Computed values

crystal	space group	case	method	remark	result
Cd2PbSiAs4	I-42m, No. 121	-	DFT (LDA)	-	DOS near E_F (about ±0.2 eV) 0.230 states/eV per atom
Li4RhAg3	R-3m, No. 166	-	vdW-DF-C09	-	DOS near E_F (about ±0.2 eV) 0.288 states/eV per atom
Hf2TiSe6	C2/m, No. 12	[010] axis strained uniaxially by +0.5%	DFT (LDA)	-	DOS near E_F (about ±0.2 eV) 0.115 states/eV per atom
Co6BGa2	P-62m, No. 189	FM state	PBEsol+SOC	-	DOS near E_F (about ±0.2 eV) 1.296 states/eV per atom; highest spin moment of any atom 1.068 μ_B; maximum absolute m_orb over all atomic sites 0.078 μ_B
La2Y2In2O	I4/mmm	-	DFT (r2SCAN)	doubtful: the average over energy may be far from the value at the Fermi level itself, and can even change the other way	DOS near E_F (about ±0.2 eV) 0.520 states/eV per atom
ZrPd5Ga	P4/mmm	-1% uniaxial strain along [001]	rMS-RPBEl	-	DOS near E_F (about ±0.2 eV) 0.176 states/eV per atom
VPd6Au2	C2/m, No. 12	shear strain of +3% between the [001] and [010] directions	DFT-PBEsol	-	DOS near E_F (about ±0.2 eV) 0.987 states/eV per atom; spin polarisation near the Fermi level 28.86 %; highest spin moment of any atom 0.708 μ_B; total energy per atom referenced to zero strain 4.026 meV atom⁻¹; shear component of the stress tensor 2.895 GPa
Zr3CP	Cmcm, No. 63	-	DFT-PBEsol	-	DOS near E_F (about ±0.2 eV) 0.413 states/eV per atom; shear modulus (VRH average) 104.9 GPa; E_VRH 261.2 GPa; Poisson's ratio ν_H in the Hill approximation 0.245; polycrystalline longitudinal sound velocity 6.917 km/s; polycrystalline transverse sound velocity 4.017 km/s